With r2SCAN molecular dynamics, we obtain for the recoil ejection of GeCl from the surface of H-capped Si0.5Ge0.5(100)-(2×1) surface (one H per dimer atom) in which 6.5 H per nm² have been exchanged for Cl (E_kick = 7.012 eV away from the surface along its normal, on GeCl as a whole, single run, 2 Ge-Ge and 1 Ge-Si anchoring bonds, Ge 2.05 Å below the topmost atom, 1.22 nm² cell, 0 K) a normal kinetic energy of GeCl at 171.88 fs of 0.77 eV and a normal kinetic energy of GeCl at 215.6 fs of 0.55 eV.